Computed values

optB88-vdW run on (010)-oriented Ga5AlP4As2 surface (Cm, monoclinic), thickness t = 17.5 Å finished: electron affinity = 4.23 eV